Calculated properties

Crystal	Symmetry	System	Theory	Remark	Result
clean (0001) surface of ruthenium	-	C atom (bonded to 3 H and N; one of 2 alike) of intact adsorbed 1,3-dimethylimidazol-2-ylidene, at a coverage of 0.99/nm²	r2SCAN ΔSCF on r2SCAN+rVV10 geometries	its lab check passed, but had no case like this	core-level C 1s binding energy (from the Fermi level, calibrated to one measured line) 285.96 eV
a-InGaZnO (In:Ga:Zn = 3:1:2)	-	In atom (bonded to 5 O; 2.37 Å from the defect) at interstitial H (charge +1; as a hydroxyl; nearest metals In at 2.4 Å, In at 2.6 Å, In at 2.8 Å, In at 2.9 Å and In at 3.4 Å)	HSE06 on r2SCAN geometries	such values missed their lab check, which had only other elements; a learned potential made the glass	quadrupole coupling C_Q of ¹¹⁵In -175 MHz
Mo₃Al	Pm3̄n, No. 223	H trapped at a vacancy of Al, H adjacent to 3 Mo, relative to the defect-free crystal and gas-phase H₂, pure Al as reservoir for the removed Al	r2SCAN+rVV10 on rescaled r2SCAN geometries	not checked against measurements	solution energy (without zero-point energy) 3.38 eV; solution energy (with zero-point energy from r2SCAN) 3.41 eV
Mo(321) with adsorbed MoO(OH)	-	-	RPBE//rev-vdW-DF2	the same calculation in rev-vdW-DF2 missed its lab check	formation energy (against Mo(s), H2O(g) and H2(g)) -2.03 eV